| compound | case | method | remark | energy difference between the reversed and initial states at fixed dopant positions [meV per formula unit] | c-axis spontaneous polarization, half the polarization change on switching [μC cm⁻²] |
|---|---|---|---|---|---|
| polar Pca2₁ ZrO₂ containing Sc on 6.25% of cation sites together with compensating O-site vacancies on 1.56% of O sites | (111) film at -2% biaxial strain, one quasi-random Zr30Sc2O63 cell, uniform polarization reversal through the tetragonal structure | LDA | not checked against measurements | 0.2 | 54.4 |
| polar Pca2₁ Hf₀.₅Zr₀.₅O₂ containing Sc on 6.25% of cation sites together with compensating O-site vacancies on 1.56% of O sites | stress-free, one quasi-random Hf15Zr15Sc2O63 cell, uniform polarization reversal with the polar and spacer layers swapping roles | r2SCAN | not checked against measurements | 12.8 | 48.1 |
| polar Pca2₁ ZrO₂ containing Cr on 6.25% of cation sites together with compensating O-site vacancies on 1.56% of O sites | stress-free, one quasi-random Zr30Cr2O63 cell, uniform polarization reversal through the tetragonal structure | r2SCAN | not checked against measurements | 27.9 | 44.4 |
| polar Pca2₁ HfO₂ containing Dy on 6.25% of cation sites together with compensating O-site vacancies on 1.56% of O sites | stress-free, one quasi-random Hf30Dy2O63 cell, uniform polarization reversal with the polar and spacer layers swapping roles | r2SCAN | not checked against measurements | 16.3 | 47.1 |
| polar orthorhombic (Pca21) ZrO2 with Sc on 3.12% of the cation sites and F on 1.56% of the anion sites | stress-free, one quasi-random Zr31ScO63F cell, uniform polarization reversal with the polar and spacer layers swapping roles | r2SCAN | not checked against measurements | 16.0 | 50.6 |
| Pca2₁ ZrO₂ with Gd on 3.12% and Ta on 3.12% of the cation sites | stress-free, one quasi-random Zr30GdTaO64 cell, uniform polarization reversal with the polar and spacer layers swapping roles | PBEsol | not checked against measurements | 0.0 | 54.0 |
| polar orthorhombic (Pca21) ZrO₂ with Ta on 12.5% of the cation sites and N on 6.25% of the anion sites | stress-free, one quasi-random Zr28Ta4O60N4 cell, uniform polarization reversal with the polar and spacer layers swapping roles | r2SCAN | not checked against measurements | 30.5 | 52.3 |
| polar orthorhombic (Pca21) ZrO2 with Nb on 3.12% of the cation sites and N on 1.56% of the anion sites | stress-free, one quasi-random Zr31NbO63N cell, uniform polarization reversal with the polar and spacer layers swapping roles | PBEsol | not checked against measurements | 3.1 | 54.9 |
| polar orthorhombic (Pca21) HfO2 with Y on 3.12% of the cation sites and Nb on 3.12% of the cation sites | stress-free, one quasi-random Hf30YNbO64 cell, uniform polarization reversal with the polar and spacer layers swapping roles | r2SCAN+rVV10 | not checked against measurements | 0.4 | 53.7 |
| polar orthorhombic (Pca2_1) HfO₂, Y on 3.12% of cation sites, Sc on 3.12% of cation sites, compensating O vacancies on 1.56% of O sites | stress-free, one quasi-random Hf30YScO63 cell, uniform polarization reversal with the polar and spacer layers swapping roles | r2SCAN | not checked against measurements | 16.6 | 48.7 |
| polar Pca2₁ HfO₂ containing B on 6.25% of cation sites together with compensating O-site vacancies on 1.56% of O sites | stress-free, one quasi-random Hf30B2O63 cell, uniform polarization reversal with the polar and spacer layers swapping roles | LDA | not checked against measurements | 88.1 | 44.4 |
| polar orthorhombic (Pca21) HfO2 with Lu on 12.5% of the cation sites and Nb on 12.5% of the cation sites | stress-free, one quasi-random Hf24Lu4Nb4O64 cell, uniform polarization reversal with the polar and spacer layers swapping roles | PBEsol | not checked against measurements | -3.4 | 54.3 |
| polar Pca2₁ HfO₂ containing Co on 3.12% of cation sites together with compensating O-site vacancies on 1.56% of O sites | stress-free, one quasi-random Hf31CoO63 cell, uniform polarization reversal with the polar and spacer layers swapping roles | r2SCAN | not checked against measurements | 18.8 | 49.1 |
| polar orthorhombic (Pca21) HfO2 with Sc on 6.25% of the cation sites, compensating vacancies on 1.56% of the O sites and uncompensated vacancies on 3.12% of the O sites | stress-free, one quasi-random Hf30Sc2O61 cell, uniform polarization reversal with the polar and spacer layers swapping roles | r2SCAN | not checked against measurements | 22.4 | 51.6 |
| polar orthorhombic (Pca21) Hf0.5Zr0.5O2 with Ge on 9.38% of the cation sites | stress-free, one quasi-random Zr15Hf14Ge3O64 cell, uniform polarization reversal with the polar and spacer layers swapping roles | LDA | not checked against measurements | -0.6 | 43.9 |
| polar orthorhombic (Pca21) HfO2 with Ba on 9.38% of the cation sites and compensating vacancies on 4.69% of the O sites | stress-free, one quasi-random Hf29Ba3O61 cell, uniform polarization reversal with the polar and spacer layers swapping roles | r2SCAN+rVV10 | not checked against measurements; a more distorted form of the stress-free polar phase is lower; includes an atom's hop to another site | 13.9 | 42.8 |
| Ce-doped polar orthorhombic HfO₂ (Pca2₁) with Ce on 9.38% of cation sites | stress-free, one quasi-random Hf29Ce3O64 cell, uniform polarization reversal with the polar and spacer layers swapping roles | PBEsol | not checked against measurements | -0.1 | 50.0 |
| polar orthorhombic (Pca21) HfO2 with Pb on 3.12% of the cation sites and compensating vacancies on 1.56% of the O sites | stress-free, one quasi-random Hf31PbO63 cell, uniform polarization reversal with the polar and spacer layers swapping roles | r2SCAN | not checked against measurements | 24.2 | 48.4 |
| polar orthorhombic (Pca21) ZrO₂ with Sc on 6.25% of the cation sites and F on 3.12% of the anion sites | stress-free, one quasi-random Zr30Sc2O62F2 cell, uniform polarization reversal with the polar and spacer layers swapping roles | r2SCAN+rVV10 | not checked against measurements | 33.8 | 51.4 |
| polar orthorhombic (Pca21) Hf₀.₅Zr₀.₅O₂ with Al on 3.12% of the cation sites and F on 1.56% of the anion sites | stress-free, one quasi-random Zr16Hf15AlO63F cell, uniform polarization reversal with the polar and spacer layers swapping roles | PBEsol | not checked against measurements | 15.2 | 50.4 |
| polar orthorhombic (Pca21) HfO₂ with Nb on 3.12% of the cation sites and N on 1.56% of the anion sites | stress-free, one quasi-random Hf31NbO63N cell, uniform polarization reversal with the polar and spacer layers swapping roles | r2SCAN+rVV10 | not checked against measurements | 0.5 | 54.6 |
| Sn-doped polar orthorhombic ZrO₂ (Pca2₁) with Sn on 6.25% of cation sites | stress-free, one quasi-random Zr30Sn2O64 cell, uniform polarization reversal with the polar and spacer layers swapping roles | LDA | not checked against measurements | 0.0 | 54.9 |
| Te-doped polar orthorhombic ZrO₂ (Pca2₁) with Te on 6.25% of cation sites | stress-free, one quasi-random Zr30Te2O64 cell, uniform polarization reversal with the polar and spacer layers swapping roles | r2SCAN | not checked against measurements | 0.0 | 47.7 |
| polar orthorhombic (Pca21) HfO2 with Lu on 6.25% of the cation sites and Nb on 6.25% of the cation sites | stress-free, one quasi-random Hf28Lu2Nb2O64 cell, uniform polarization reversal with the polar and spacer layers swapping roles | r2SCAN | not checked against measurements | -1.0 | 52.1 |
| polar orthorhombic (Pca21) Hf0.5Zr0.5O2 with La on 6.25% of the cation sites and compensating vacancies on 1.56% of the O sites | (001) film at 0% biaxial strain, one quasi-random Hf15Zr15La2O63 cell, uniform polarization reversal with the polar and spacer layers swapping roles | PBEsol | not checked against measurements | 26.0 | 42.3 |
| polar orthorhombic (Pca21) Hf0.5Zr0.5O2 with Gd on 6.25% of the cation sites and Ta on 6.25% of the cation sites | stress-free, one quasi-random Hf14Zr14Gd2Ta2O64 cell, uniform polarization reversal through the tetragonal structure | r2SCAN | not checked against measurements | -4.8 | 50.9 |
| lanthanum-doped wurtzite AlN (25% of cation sites) with dopants filling consecutive basal planes in turn | stress-free, Al36La12N48 cell, uniform polarization reversal through the layered hexagonal structure | LDA | not checked against measurements | 0.9 | 114.0 |
| Pca2₁ ZrO₂ with Sc on 6.25% and Nb on 6.25% of the cation sites | stress-free, one quasi-random Zr28Sc2Nb2O64 cell, uniform polarization reversal with the polar and spacer layers swapping roles | LDA | not checked against measurements | 1.3 | 57.0 |
| polar orthorhombic (Pca2_1) HfO₂, Gd on 3.12% of cation sites, Sc on 3.12% of cation sites, compensating O vacancies on 1.56% of O sites | stress-free, one quasi-random Hf30GdScO63 cell, uniform polarization reversal with the polar and spacer layers swapping roles | LDA | not checked against measurements | 20.2 | 53.3 |
| polar orthorhombic (Pca21) Hf0.5Zr0.5O2 with Y on 6.25% of the cation sites and compensating vacancies on 1.56% of the O sites | (001) film at +2% biaxial strain, one quasi-random Hf15Zr15Y2O63 cell, uniform polarization reversal with the polar and spacer layers swapping roles | LDA | not checked against measurements | 11.5 | 45.6 |
| polar orthorhombic (Pca21) Hf0.5Zr0.5O2 with Gd on 6.25% of the cation sites and compensating vacancies on 1.56% of the O sites | (001) film at +3% biaxial strain, one quasi-random Hf15Zr15Gd2O63 cell, uniform polarization reversal through the tetragonal structure | r2SCAN+rVV10 | not checked against measurements; the tetragonal structure is no minimum here, so the path may pass by others | 17.9 | 36.5 |
| N-doped Pca2₁ HfO₂ with N substituting on 3.12% of the anion sublattice and compensating O vacancies on 1.56% of O sites | stress-free, Hf32O61N2 cell, uniform polarization reversal with the polar and spacer layers swapping roles | r2SCAN | not checked against measurements | 31.5 | 50.0 |